Compound, Symmetry, Case, Theory, Remark, Result
cristobalite-like GeSe2, I-42d, B on Se's site, HSE06, the host's gap may be too narrow, (-/3-) transition level above the valence band 2.06 eV; (-/3-) transition level below the conduction band 0.43 eV
acid ionization of [Al(H2O)6]³⁺ in water to H⁺ and the conjugate base [Al(OH)(H2O)5]²⁺, -, -, r2SCAN-D4/SMD//B3LYP-D4 with 12 explicit outer waters, the same calculation in ωB97M-V/SMD missed its lab check; the method's mean absolute error on like measurements is 2.6 log units, acid ionization constant (pK_a) at 25 °C 1.9
β-Ga2O3, C2/m, "Er on Ga's site, octahedral Ga site, neutral, 1e20 defects/cm³", PBEsol (partly with r2SCAN force constants) + T-matrix and Boltzmann transport, the same calculation in r2SCAN missed its lab check; the longest shear waves are probably too slow, average inverse relaxation time for phonon-defect scattering at 1 THz 0.84 ns⁻¹
(101)-oriented α-cristobalite SiO2 with a single-silanol surface concentration of 4.9 × 10¹⁴ cm⁻², -, "N atom (in C6H19HfN4; bonded to H, N and Hf; accepting an H bond from O) of the adsorbed product of the step O-Hf(NEtMe)3* + N2H4 → O-Hf(NEtMe)2(NHNH2)* + HNEtMe (earlier: Hf(NEtMe)4 binds at O-H and loses NEtMe as HNEtMe), adsorbate coverage of 0.61 per nm²", r2SCAN ΔSCF on r2SCAN+rVV10 geometries, "its lab check passed, but had no case like this; the product may have lower forms", BE(N 1s) relative to E_vac of the surface prior to adsorption (single-line experimental calibration) 404.52 eV